Simulation summary

## one Ti atom on suspended single-layer 1H-TaS$_2$ with one O substituting for S on the upper side
RPBE on rev-vdW-DF2 geometries results
remark: the same calculation in r2SCAN+rVV10 missed its lab check
depth of the deepest binding site below the free-atom energy (positive if bound): 6.19 eV
saddle-point energy for passing through, measured from the free-atom limit: -2.80 eV
energy of the lowest-energy site referenced to the adatom on the pristine sheet: -0.40 eV
energy at the through-sheet saddle point with respect to an adatom on the defect-free sheet: 2.99 eV

## Ir adatom on free-standing single-layer 1T-PtSe$_2$ with a V_Pt monovacancy
HSE06+rVV10 on r2SCAN+rVV10 geometries results
remark: the same calculation in r2SCAN+rVV10 missed its lab check; a much deeper state that heals the lattice may be missing; a lower state that displaces an atom of the sheet isn't counted
depth of the deepest binding site below the free-atom energy (positive if bound): 7.75 eV
energy of the lowest-energy site referenced to the adatom on the pristine sheet: -4.36 eV

## lone Cu adatom on suspended monolayer graphene with a Stone-Wales defect
rev-vdW-DF2 on r2SCAN+rVV10 geometries results
remark: the same calculation in r2SCAN+rVV10 missed its lab check
depth of the deepest binding site below the free-atom energy (positive if bound): 0.78 eV
saddle-point energy for passing through, measured from the free-atom limit: 3.74 eV
energy of the lowest-energy site referenced to the adatom on the pristine sheet: -0.40 eV
energy at the through-sheet saddle point with respect to an adatom on the defect-free sheet: 4.12 eV

## single Al atom on freestanding 1H-phase WS$_2$ monolayer with two S vacancies on opposite faces at nearest sites
rev-vdW-DF2 on r2SCAN+rVV10 geometries results
remark: the same calculation in r2SCAN+rVV10 missed its lab check
depth of the deepest binding site below the free-atom energy (positive if bound): 1.86 eV
saddle-point energy for passing through, measured from the free-atom limit: 1.27 eV
energy of the lowest-energy site referenced to the adatom on the pristine sheet: -0.82 eV
energy at the through-sheet saddle point with respect to an adatom on the defect-free sheet: 2.31 eV